We ran GW (G0W0 from PBE) on 2H-CuAlO$_2$ in P6$_3$/mmc (ε$_{biax}$ = -1.2% in the (0001) plane) and found that its calculated E$_g$^dir is 3.423 eV. Experiment gives InP (Fm-3m) a bulk modulus of 130 GPa (6-coordinate, high-pressure phase). We ran GFN1-xTB (tight binding) on rock-salt InP and found that its bulk elastic modulus is 101 GPa. We ran PET-OMat-S (machine-learned potential) on Cu$_4$InBi intermetallic in F$\bar{4}$3m and found that its V/N is 16.5 Å³ per atom. We ran LDA on a nanosheet of tin sulfide SnS and found that its lowest optical-branch frequency at the BZ center (negative for an imaginary mode) is 50.45 1/cm.